Within SCAN, Ga4Al2P3Sb3 in Cm is found to have an average electron effective mass of 0.09 mₑ.